{"compound": "tetragonal CsO2", "space_group": "I4/mmm, No. 139", "method": "BLYP", "magnetic moment per atom [μB/atom]": 0.33}